Within PBEsol on HSE06 geometries, Mn substituting for La (Mn_La) in A-type La2O3 (charge +2, spin 1, about C3v symmetry, nucleus: La with 7 O at 2.35 to 2.73 Å, 4.03 Å from the atom with the most spin, mean of 6 alike) (remark: hardly checked against measurements for such a metal; the isotropic part lacks core polarization) is found to have an isotropic part of the ¹³⁹La hyperfine tensor of 1.50 MHz and a b(¹³⁹La) (A∥ = a_iso + 2b) of -0.25 MHz.